Calculated properties

| Crystal | Space group | Theory | Remark | Result |
|---|---|---|---|---|
| Sc6MnSb2 | P-62m | DFT-r2SCAN | - | magnetic moment per atom 0.14 Bohr magnetons per atom |
| F7 Gd1 Zr1 | P21 | r2SCAN+rVV10 | the magnetic order is undecided | maximum on-site magnetic moment 6.84 μ_B; saturation magnetization 0.00 T; energy of the lowest non-ferromagnetic order relative to the ferromagnetic state 0.0 meV per magnetic atom |